First-principles data

With r²SCAN, we obtain for Li3Y2MnS6 (P-1) a volume of 19.2 Å³/atom.
Calculations on Na4EuGe2S6 (No. 5) with r²SCAN yield a volume of 22.8 Å³/atom.
With r²SCAN, we obtain for Hf2PdCu3Al2 (No. 115) a volume of 15.1 Å³/atom.
Calculations on C8H24FeGe4N2S10 (No. 82) with r2SCAN+rVV10 yield a volume of 12.7 Å³/atom.
Calculations on Cs3Y3NpSe8 (No. 166) with r2SCAN+rVV10 yield a volume of 33.9 Å³/atom.
Calculations on La2NiSi2 (C2/m) with r²SCAN yield a volume of 22.4 Å³/atom.
Calculations on CaCuPdF6 (No. 102) with r²SCAN yield a volume of 13.6 Å³/atom.
With r²SCAN, we obtain for Hf2Rh2Ag (No. 127) a volume of 17.8 Å³/atom.
Calculations on Sc2HfRh4Zn (No. 166) with r²SCAN yield a volume of 15.8 Å³/atom.
With r²SCAN, we obtain for ScTi6Sn4 (R-3m) a volume of 19.7 Å³/atom.
Calculations on LiNdGe (No. 189) with r²SCAN yield a volume of 22.4 Å³/atom.
With r²SCAN, we obtain for LiInSnO4 (No. 74) a volume of 12.7 Å³/atom.
With r²SCAN, we obtain for ScNb2Pt9 (No. 123) a volume of 15.7 Å³/atom.
Calculations on AcMn2O6 (No. 162) with r2SCAN+U yield a volume of 12.7 Å³/atom.
With r2SCAN+U+rVV10, we obtain for Rb2MnInI6 (P-1) a volume of 40.2 Å³/atom.
Calculations on NiTa4Te4 (No. 55) with r2SCAN+rVV10 yield a volume of 25.7 Å³/atom.